Computed values

According to r²SCAN, the 17 O atoms (those within 4 Å of the defect) at an O vacancy holding one H (charge -1; as H on metal; the missing O was bonded to 2 In and 1 Zn; nearest metals In at 1.8 Å, In at 1.8 Å, Zn at 2.0 Å, Ga at 3.0 Å and Ga at 3.4 Å) in amorphous InGaZnO4 generated with a cooling rate of 3 K/ps (remark: not checked against measurements; a learned potential made the glass; metals trap two of the electrons, and in HSE06 such forms are almost never as stable as charge +1; without the cell's charged background, about 0.2 eV higher per unit of positive charge) has a mean initial-state O 1s core-level shift (CLS) in binding energy vs. the same atoms without the defect of -0.04 eV.